With r2SCAN meta-GGA, we obtain for ZrAu2Al in Fm-3m (remark: doubtful) a mean Fermi velocity of 7.205 10⁵ m/s.

With LDA (VWN), we obtain for MgSe2 in P-3m1 a mean Fermi velocity of 4.004 10⁵ m/s.

With vdW-DF-cx, we obtain for CoIrLu2 in P4/mmm (under an applied pressure of 2.5 GPa) a mean Fermi velocity of 4.452 10⁵ m/s, a spin polarisation near the Fermi level of 27.53 % and a largest spin moment on one atom of 0.479 μB.

With HSE06 hybrid DFT, we obtain for HfSe in P6_3/mmc (remark: doubtful) a mean Fermi velocity of 6.867 10⁵ m/s.

With SCAN+rVV10, we obtain for B2 AlIr (+1.5% biaxial strain in (111), no Poisson relaxation) (remark: doubtful) a mean Fermi velocity of 4.138 10⁵ m/s.

With HSE06 hybrid DFT, we obtain for L12 Cu3Pt (remark: doubtful) a mean Fermi velocity of 8.217 10⁵ m/s.

With HSE12s+SOC, we obtain for SnZnBa2 in Imm2 a mean Fermi velocity of 2.783 10⁵ m/s.

Calculations on Bi2Zn in P-3m1 with TPSS yield a mean Fermi velocity of 7.459 10⁵ m/s.